{"formula": "lanthanum palladium tin silicide (La2Pd4SnSi3)", "sg": "P-4m2", "xc": "DFT-r2SCAN", "density of states at the Fermi level [per eV per atom]": 0.56}
{"formula": "rubidium nickel sulfide (Rb2NiS2)", "sg": "Immm", "xc": "r2SCAN+rVV10", "average QTAIM atomic volume of Rb [Å3]": 25.6, "average QTAIM atomic volume of Ni [Å3]": 14.8, "average QTAIM atomic volume of S [Å3]": 27.8}